LaAgIn₅ [P4/mmm], Vac(In)⁰ (11-fold site), pure-element reservoirs, 28-atom supercell by vdW-DF-cx (remark: doubtful: it includes the strain energy of another functional's geometry) → E_f 1.04 eV
PuPb2 [I41/amd], neutral C interstitial, 24-atom cell, Pb-rich by SOGGA11 (remark: doubtful: it includes the strain energy of another functional's geometry) → E_f 0.59 eV
Ti₃PtSe₆ [R3̄], Pt(Ti)⁰ (site 2 of 2), pure-element reservoirs, 30-atom supercell by DFT-PBEsol → E_f 3.25 eV
Cd₅Hg₂Se₇ [P1], Vac(Hg)⁰ (site 1 of 2), pure-element reservoirs, 28-atom supercell by DFT-HSE06 (remark: doubtful: it includes the strain energy of another functional's geometry) → E_f 3.41 eV